When Ta4NbCrC4 (space group C2/m) is calculated with GGA-PBE, the mean atomic volume is 12.5 Å³ per atom.
When AgInCr2O8 (space group I-4) is calculated with MACE-MPA-0 (machine-learned potential), the mean atomic volume is 12.3 Å³ per atom.
We ran DFT-LDA on MnFe2Ni (space group P4/mmm) (+1% [001] uniaxial strain) (remark: doubtful) and found that its mean atomic volume is 10.0 Å³ per atom.
We ran GGA-PBEsol on WMoC (space group I-4m2) (+0.8% [110] uniaxial strain) and found that its mean atomic volume is 12.2 Å³ per atom.